First-principles data

GGA-PBEsol predicts that Ba2As (Fm-3m, no. 225) has a DOS within ~0.2 eV of E_F of 0.818 states/eV per atom, a mean carrier speed at the Fermi energy of 3.438 10⁵ m/s, a Hill-averaged shear modulus G_H of 9.98 GPa, a Young's modulus E in the Hill approximation of 26.90 GPa, a c11 of 55.28 GPa and a c12 of 16.62 GPa.
LDA predicts that InGeTe2 (R-3m, no. 166) (-1% uniaxial deformation along [1-100]) has a DOS within ~0.2 eV of E_F of 0.399 states/eV per atom, a mean carrier speed at the Fermi energy of 7.715 10⁵ m/s, an elastic strain energy of 0.403 meV per atom and a σ (uniaxial, tension positive) of -0.511 GPa.